Calculated properties

* Fe9Co4Si3 (space group Fm-3m, #225): r2SCAN total magnetic moment per atom 1.72 Bohr magnetons per atom
* LiEuCdGe (space group F-43m, #216): r2SCAN volume 21.6 Å³/atom
* MnFeO4 (space group Cmmm): r2SCAN (remark: the magnetic order is undecided) total magnetic moment per atom 0.17 Bohr magnetons per atom
* Pb2S3 (space group Pnma, #62): HSE06 calculated direct band gap 0.65 eV
* Ir5Pt4Pb (space group P4/mmm, #123): PBE E_f 0.03 eV per atom
* cubic BaPtAs: r2SCAN volume 25.8 Å³/atom
* KZrTi2O6 (space group P21): r2SCAN+U volume 11.5 Å³/atom
* Sr2(SeO3)(SeO4) (space group P2_1, #4): r2SCAN volume 15.3 Å³/atom